Computed values

[r²SCAN] Ce2Ir4GeSi3 (P-4m2): intraband plasma frequency = 3.10 eV, rms band velocity at the Fermi level = 3.06 ×10⁵ m/s, ρ_0λ product = 18.7 ×10⁻¹⁶ Ω m², lowest free-carrier plasma energy = 0.98 eV, Drude plasma energy (maximum over directions) = 3.73 eV, ρλ product along the best axis = 13.1 ×10⁻¹⁶ Ω m²
[r2SCAN+rVV10] Cu2At3 (Imm2): intraband plasma frequency = 2.76 eV, rms band velocity at the Fermi level = 3.61 ×10⁵ m/s, ρ_0λ product = 24.6 ×10⁻¹⁶ Ω m², lowest free-carrier plasma energy = 2.71 eV, Drude plasma energy (maximum over directions) = 2.83 eV, ρλ product along the best axis = 23.4 ×10⁻¹⁶ Ω m²
[r²SCAN] HfTa2AlC2 (P6_3/mmc): intraband plasma frequency = 3.83 eV, rms band velocity at the Fermi level = 5.61 ×10⁵ m/s, ρ_0λ product = 19.2 ×10⁻¹⁶ Ω m², lowest free-carrier plasma energy = 2.14 eV, Drude plasma energy (maximum over directions) = 4.43 eV, ρλ product along the best axis = 14.5 ×10⁻¹⁶ Ω m²
[r²SCAN] Y2ZrIr4Ga3 (P-4m2): intraband plasma frequency = 3.11 eV, rms band velocity at the Fermi level = 4.00 ×10⁵ m/s, ρ_0λ product = 21.0 ×10⁻¹⁶ Ω m², lowest free-carrier plasma energy = 2.02 eV, Drude plasma energy (maximum over directions) = 3.53 eV, ρλ product along the best axis = 16.2 ×10⁻¹⁶ Ω m²
[r²SCAN] Ag3AuIn (Pnma): intraband plasma frequency = 6.42 eV, rms band velocity at the Fermi level = 9.75 ×10⁵ m/s, ρ_0λ product = 12.2 ×10⁻¹⁶ Ω m², lowest free-carrier plasma energy = 5.27 eV, Drude plasma energy (maximum over directions) = 7.31 eV, ρλ product along the best axis = 9.83 ×10⁻¹⁶ Ω m²
[r²SCAN] Rb2AgPbF6 (Fm-3m): intraband plasma frequency = 2.33 eV, rms band velocity at the Fermi level = 5.13 ×10⁵ m/s, ρ_0λ product = 46.3 ×10⁻¹⁶ Ω m²
[r²SCAN] AcIrZn (P6_3/mmc): intraband plasma frequency = 4.08 eV, rms band velocity at the Fermi level = 5.06 ×10⁵ m/s, ρ_0λ product = 18.0 ×10⁻¹⁶ Ω m², lowest free-carrier plasma energy = 3.97 eV, Drude plasma energy (maximum over directions) = 4.28 eV, ρλ product along the best axis = 17.5 ×10⁻¹⁶ Ω m²
[r²SCAN] Y2Pd2In (Immm): intraband plasma frequency = 4.09 eV, rms band velocity at the Fermi level = 5.00 ×10⁵ m/s, ρ_0λ product = 15.7 ×10⁻¹⁶ Ω m², lowest free-carrier plasma energy = 2.70 eV, Drude plasma energy (maximum over directions) = 4.98 eV, ρλ product along the best axis = 11.8 ×10⁻¹⁶ Ω m²
[r²SCAN] Rh3InAl2 (P4/mmm): intraband plasma frequency = 5.02 eV, rms band velocity at the Fermi level = 7.05 ×10⁵ m/s, ρ_0λ product = 15.3 ×10⁻¹⁶ Ω m², lowest free-carrier plasma energy = 4.89 eV, Drude plasma energy (maximum over directions) = 5.28 eV, ρλ product along the best axis = 11.9 ×10⁻¹⁶ Ω m²
[r2SCAN+rVV10] SrPd2Bi2 (P2_1/m): intraband plasma frequency = 3.95 eV, rms band velocity at the Fermi level = 5.93 ×10⁵ m/s, ρ_0λ product = 19.9 ×10⁻¹⁶ Ω m², lowest free-carrier plasma energy = 2.85 eV, Drude plasma energy (maximum over directions) = 4.40 eV, ρλ product along the best axis = 16.0 ×10⁻¹⁶ Ω m²
[r²SCAN] BaSrCa (Fmm2): intraband plasma frequency = 1.91 eV, rms band velocity at the Fermi level = 2.43 ×10⁵ m/s, ρ_0λ product = 37.1 ×10⁻¹⁶ Ω m², lowest free-carrier plasma energy = 1.39 eV, Drude plasma energy (maximum over directions) = 2.13 eV, ρλ product along the best axis = 31.5 ×10⁻¹⁶ Ω m²
[r²SCAN] LiNiZnGa (F-43m): intraband plasma frequency = 7.90 eV, rms band velocity at the Fermi level = 9.53 ×10⁵ m/s, ρ_0λ product = 7.59 ×10⁻¹⁶ Ω m²